| Formula | Case | Functional | Remark | Harmonic free energy of adsorption at 10 Pa and 200 °C [eV] | Harmonic free energy of adsorption at 10 Pa and 300 °C [eV] | Harmonic free energy of adsorption at 10 Pa and 400 °C [eV] |
|---|---|---|---|---|---|---|
| MoF6 adsorbed on Si-terminated Mo5Si3(110) | - | RPBE//rev-vdW-DF2 | the same calculation in rev-vdW-DF2 missed its lab check on binding energies | 0.35 | 0.57 | 0.80 |
| SiH2F2 adsorbed on Si-terminated hexagonal MoSi2(10-11) | - | rev-vdW-DF2 | this method missed its lab check on binding energies | 0.83 | 1.04 | 1.25 |
| Cl adatom on Co/Si-terminated CoSi2(110) | - | r2SCAN+rVV10//rev-vdW-DF2 | the same calculation in rev-vdW-DF2 missed its lab check on binding energies | -2.51 | -2.31 | -2.10 |
| AlFI2 adsorbed on Al/Co-terminated CoAl(110) | - | RPBE//rev-vdW-DF2 | the same calculation in rev-vdW-DF2 missed its lab check on binding energies; an adsorbate has partly split; some starts fell apart, so it may be short-lived | -0.81 | -0.54 | -0.27 |
| SiH4 on the silicon-terminated IrSi(011) surface, Miller index referred to axes b < a < c | - | r2SCAN+rVV10//rev-vdW-DF2 | the same calculation in rev-vdW-DF2 missed its lab check on binding energies; some starts fell apart, so it may be short-lived | 0.66 | 0.84 | 1.02 |
| adsorbed SiH4 on Si/Ti-terminated Ti5Si3(0001) | - | optB88-vdW//rev-vdW-DF2 | the same calculation in rev-vdW-DF2 missed its lab check on binding energies; the program warned about an electronic state | -1.09 | -0.85 | -0.60 |
| C2H2 adsorbed on the Mo/N-terminated (001) surface of β-Mo2N | - | r2SCAN+rVV10//rev-vdW-DF2 | the same calculation in rev-vdW-DF2 missed its lab check on binding energies | -1.76 | -1.51 | -1.27 |
| Cu(hfac)(vtms) adsorbed on Cu(111) | hfac: hexafluoroacetylacetonate, vtms: vinyltrimethylsilane, SiC5H12 | rev-vdW-DF2 | this method missed its lab check on binding energies | 0.14 | 0.42 | 0.69 |
| SiF3CH3 adsorbate on (021)-oriented C49 TiSi2 terminated by its Si plane (lattice constants a < c < b) | - | r2SCAN+rVV10//rev-vdW-DF2 | the same calculation in rev-vdW-DF2 missed its lab check on binding energies | 0.83 | 1.05 | 1.27 |
| CH3CH2CH3 on Mo(321) | - | rev-vdW-DF2 | this method missed its lab check on binding energies | 0.65 | 0.90 | 1.13 |
| IrCl3 on Ir(111) | - | optB88-vdW//rev-vdW-DF2 | the same calculation in rev-vdW-DF2 missed its lab check on binding energies | -3.09 | -2.79 | -2.50 |
| cyclo[CH2CH2CH2CH2CH2] adsorbed on Ru(10-11) | - | r2SCAN+rVV10//rev-vdW-DF2 | the same calculation in rev-vdW-DF2 missed its lab check on binding energies | 0.31 | 0.55 | 0.78 |
| cyclo[CH(SiCl3)CHCHCHCH] adsorbed on Ni/Si-terminated NiSi(111) | - | optB88-vdW//rev-vdW-DF2 | the same calculation in rev-vdW-DF2 missed its lab check on binding energies | -0.36 | -0.04 | 0.27 |
| Al(N(CH3)2)2(CH3) adsorbed on Al-terminated Al3Ti(110) | - | r2SCAN+rVV10//rev-vdW-DF2 | the same calculation in rev-vdW-DF2 missed its lab check on binding energies | -1.16 | -0.82 | -0.49 |
| TaBr4 adsorbed on Si-terminated TaSi2(10-12) | - | rev-vdW-DF2 | this method missed its lab check on binding energies | -1.64 | -1.35 | -1.06 |
| adsorbed CH3CHNCH3 on Al/Ir-terminated IrAl(110) | - | optB88-vdW//rev-vdW-DF2 | the same calculation in rev-vdW-DF2 missed its lab check on binding energies | 0.01 | 0.30 | 0.60 |
| adsorbed CO on Co/Si-terminated CoSi(100) | - | rev-vdW-DF2 | this method missed its lab check on binding energies | -0.92 | -0.69 | -0.46 |
| CO on Rh(111) | - | rev-vdW-DF2 | this method missed its lab check on binding energies | -0.92 | -0.69 | -0.45 |
| CH3NH2* on Si-terminated t-WSi2(112) | - | r2SCAN+rVV10//rev-vdW-DF2 | the same calculation in rev-vdW-DF2 missed its lab check on binding energies | -0.18 | 0.06 | 0.31 |
| Al(CH3)Cl2/Al3Ta(110) (Al-terminated) | - | r2SCAN+rVV10//rev-vdW-DF2 | the same calculation in rev-vdW-DF2 missed its lab check on binding energies | -0.84 | -0.57 | -0.31 |
| RhCl(CO)2 adsorbed on Al/Rh-terminated RhAl(110) | - | optB88-vdW//rev-vdW-DF2 | the same calculation in rev-vdW-DF2 missed its lab check on binding energies; some starts fell apart, so it may be short-lived | -1.87 | -1.58 | -1.29 |
| adsorbed CH4 on Al/Ni-terminated NiAl(110) | - | optB88-vdW//rev-vdW-DF2 | the same calculation in rev-vdW-DF2 missed its lab check on binding energies | 0.66 | 0.81 | 0.96 |
| N2 on Si-terminated RhSi(011) (MnP prototype, axes b < a < c) | - | optB88-vdW//rev-vdW-DF2 | the same calculation in rev-vdW-DF2 missed its lab check on binding energies | 0.72 | 0.88 | 1.05 |
| SiCl3I adsorption on Ru/Si-terminated CsCl-type RuSi(110) | - | optB88-vdW//rev-vdW-DF2 | the same calculation in rev-vdW-DF2 missed its lab check on binding energies | 0.50 | 0.75 | 1.00 |